Simulation summary

DFT (LDA) gives Sb incorporated on the Sn sublattice (site 2 of 4) in ordered Sn0.4Ge0.2Si0.4 [P1] (1 in 12) a computed energy of the lowest unoccupied state relative to the highest occupied state of 0.000 eV and a computed max. energy gap near EF of 0.322 eV. DD-PBE0 predicts that a neutral vacant Ga site (site 1 of 2) in AlGa2CrO6 [R3] (40-atom cell) has a computed energy of the lowest unoccupied state relative to the highest occupied state of 2.531 eV, a total spin moment ms of the cell of 9 μ_B and a highest spin magnetic moment among all atomic sites of 2.600 μ_B. DFT-r2SCAN gives a neutral vacant P site (site 4 of 5) in ordered GaP0.625As0.375 [R3m] (48-atom cell) a computed energy of the lowest unoccupied state relative to the highest occupied state of 0.000 eV. HSE06+D3(BJ) gives P incorporated on the S sublattice in ordered MoS0.5SeTe0.5 [P-6m2] (12.5% P) a computed energy of the lowest unoccupied state relative to the highest occupied state of 0.000 eV. DFT-HSE06 gives Al incorporated on the Si sublattice (next to 4 Si) in GeSi2 [Pmna] (1 in 16) (remark: doubtful) a computed energy of the lowest unoccupied state relative to the highest occupied state of 0.000 eV. DFT-PBEsol gives a neutral As vacancy (site 5 of 5) in Ga7P2As5 [Cm] (28-atom cell) a computed energy of the lowest unoccupied state relative to the highest occupied state of 0.000 eV. DFT-PBEsol predicts that Ti substituting for Zr in ZrPdGe [Pnma] (6.25% Ti) has a computed energy of the lowest unoccupied state relative to the highest occupied state of 0.000 eV. DFT-PBEsol predicts that Hg7Se3Te4 [Cm] has a computed energy of the lowest unoccupied state relative to the highest occupied state of 0.000 eV. DFT-HSE06 gives Cr incorporated on the Mn sublattice in β-Al9Mn3Si (1 in 6) (remark: doubtful: the moment doesn't fit the electron count, so bands are partly filled on this k-mesh) a computed energy of the lowest unoccupied state relative to the highest occupied state of 0.000 eV, a total spin moment ms of the cell of 10.5 μ_B and a highest spin magnetic moment among all atomic sites of 2.584 μ_B. HSE06+D3(BJ) gives a neutral As interstitial in As [P-3m1] (36-atom cell) a computed energy of the lowest unoccupied state relative to the highest occupied state of 0.000 eV. DFT-PBEsol predicts that Cu incorporated on the Pd sublattice in Bi2PdRuHf2 [Fdd2] (1 in 4) has a computed energy of the lowest unoccupied state relative to the highest occupied state of 0.000 eV. r2SCAN+rVV10 gives a neutral P-on-As antisite in Nb4AsP3 [Pc] (32-atom cell) (remark: doubtful) a computed energy of the lowest unoccupied state relative to the highest occupied state of 0.158 eV.